First-principles data

* ordered Mg0.5Zn0.5Se (space group P-4m2), manganese dopant on a zinc site (MnZn), atomically ordered alloy, growth limit most favourable to defect formation, manganese and zinc chemical potentials of -1.79 and -1.46 eV, respectively, measured from the elements: r2SCAN+rVV10 with HSE06 band edges (remark: the defect may not keep this charge in a larger cell; not checked against measurements) charge-state -1 formation energy (EF at the VB maximum) 3.97 eV
* B-Nb2O5 (space group C2/c), Ni on Nb's site, in the growth that favours it most, with chemical potentials relative to the elements of -1.73 eV for Ni and -7.36 eV for Nb: r2SCAN with HSE06 band edges (remark: not checked against measurements) charge-state -3 formation energy (EF at the VB maximum) 9.26 eV, formation energy with the Fermi level at midgap 3.16 eV
* cubic Dy2O3, sulfur dopant on an oxygen site (SO), optimal growth conditions for doping, S at -0.59 eV and O at -2.25 eV on a chemical-potential scale where the pure elements are 0: r2SCAN with HSE06 band edges (remark: an unsure finite-size correction; the guest's 4f shell is frozen; not checked against measurements) charge-state +3 formation energy (EF at the VB maximum) -1.57 eV
* Si2CN4 (space group Aea2), interstitial nickel (Ni_i), under the most favourable growth conditions for the dopant, Δμ_Ni = 0 eV relative to the elemental phase: r2SCAN with HSE06 band edges (remark: a lower state may be missing; not checked against measurements) charge-state +1 formation energy (EF at the VB maximum) -0.45 eV, charge-state 0 formation energy (EF at the VB maximum) 2.37 eV, charge-state -1 formation energy (EF at the VB maximum) 6.31 eV, charge-state -2 formation energy (EF at the VB maximum) 10.38 eV, formation energy with the Fermi level at midgap 2.37 eV